formula; space group; system; theory; remark; result
Sb3Ga3Se6Te2S; -; 2D sheet; PBE; doubtful: the gap is so narrow that the bands may be inverted; hole effective mass mh* harmonically averaged over directions 0.352 mₑ
β-magnesium dichloride; -; 2D sheet, 2-layer stack; rev-vdW-DF2; -; hole effective mass mh* harmonically averaged over directions 5.080 mₑ
Ge2Sc3SbSe4Te4; #21; -; PBE; doubtful: the gap is so narrow that the bands may be inverted; hole effective mass mh* harmonically averaged over directions 0.424 mₑ
ZnCdAl4O8; F-43m; -; PBE; -; "hole effective mass mh* harmonically averaged over directions 0.882 mₑ; Hill-averaged shear modulus GH 78.98 GPa; E_Hill 206.7 GPa; frequency of the highest optical mode at Γ in the computed cell 796.9 1/cm; ZnAl2O4–CdAl2O4 mixing energy (Fd-3m endmembers as reference) 15.74 meV per atom; Poisson's ratio (Hill) 0.309"
HfPt2S6; #12; 2D sheet, thickness 1 layer; PBE+D3(BJ); doubtful; hole effective mass mh* harmonically averaged over directions 0.316 mₑ
NaLi3Cr2O8; #12; -; PBEsol; -; "hole effective mass mh* harmonically averaged over directions 2.470 mₑ; Na2CrO4–Li2CrO4 mixing energy (Cmcm endmembers as reference) 2.413 meV per atom"
In2GaAlO6; Cm; -; PBE; doubtful; hole effective mass mh* harmonically averaged over directions 3.572 mₑ
GeS2; P42/nmc; -; r2SCAN+D3(BJ); -; hole effective mass mh* harmonically averaged over directions 1.167 mₑ
Hf3S4Se2; #12; -; r2SCAN+D3(BJ); -; hole effective mass mh* harmonically averaged over directions 0.311 mₑ
InGaAl4N6; #8; -; PBEsol; doubtful; hole effective mass mh* harmonically averaged over directions 0.830 mₑ
SnSSe; #8; -; PBE+rVV10L; -; hole effective mass mh* harmonically averaged over directions 0.642 mₑ
Ga2Al2PN3; #121; -; LDA; -; "hole effective mass mh* harmonically averaged over directions 0.666 mₑ; GaAlP2–GaAlN2 mixing energy (P-4m2 endmembers as reference) 211.4 meV per atom"